{"compound": "α-molybdenum trichloride", "method": "vdW-DF-cx", "largest atomic spin magnetic moment [μ_B]": 1.747}
{"compound": "Ti2Pt2AlSb (titanium platinum aluminum antimonide)", "space_group": "No. 122", "method": "DFT (r2SCAN)", "remark": "doubtful", "orientationally averaged effective hole mass (harmonic average) [m₀]": 0.994}